RbSrMg4 (space group F-43m, no. 216)
functional: r2SCAN
average volume per atom: 34 A^3/atom

Pt2Cu5Ag (space group I4/mmm, no. 139)
functional: PBEsol
average volume per atom: 13 A^3/atom